Calculations on Na4Pd3RhO8 (C2/m) with DFT-r2SCAN yield an average partial charge on sodium by Bader partitioning of 0.87 e, an average partial charge on palladium by Bader partitioning of 1.04 e, an average partial charge on rhodium by Bader partitioning of 1.59 e and an average partial charge on oxygen by Bader partitioning of -1.02 e.

With DFT-r2SCAN, we obtain for Ti2Cu2Au (P4/mbm) an average volume per atom of 14.7 Å³/atom.

Calculations on AgGaSn3 (C2/m) with DFT-r2SCAN yield an unscreened plasma energy of the conduction electrons of 4.63 eV, a smallest principal Drude plasma energy ħω_p of 4.20 eV, a lowest plasmon frequency of 12.75 eV, a −ε_1/ε_2 at 633 nm of 0.54, a solar absorptance α_s (opaque) of 27 % and a visible light transmittance of a 10 nm film of 14 %.

Calculations on Ni2(SO4)3 (C2/c) with r²SCAN+U yield an average partial charge on nickel by Bader partitioning of 1.53 e, an average partial charge on sulfur by Bader partitioning of 4.12 e and an average partial charge on oxygen by Bader partitioning of -1.28 e.

Calculations on Sc3RuIn3Ge2 (P-62m) with DFT-r2SCAN yield a real part of the dielectric constant at a wavelength of 633 nm of 14 and an ε″(633 nm) of 19.

With DFT-r2SCAN, we obtain for Ca3CrN3 (P6_3/m) a DOS(E_F) of 0.28 per eV per atom.

With r²SCAN+rVV10, we obtain for Fr4HBr3 (Cmmm) an energy above the convex hull of 62 meV/atom, a calculated density of 5.04 g/cm³ and a heat of formation with spin-orbit effects included of -1.490 eV per atom.

With DFT-r2SCAN, we obtain for Gd3BiO3 (C2/m) a dE_g/dP of 16.9 meV/GPa, a theoretical slope of E_g versus the natural logarithm of volume of -1.63 eV, a theoretical volume deformation potential of the minimum direct band gap of -1.87 eV, a volume scaling exponent of the magnetic moment of 0.02 and a bulk modulus under hydrostatic loading of 96.1 GPa.